DFT results

1. SnGe₆Se₅Te₂ (No. 44): DFT-HSE06 computed electronic band gap 0.37 eV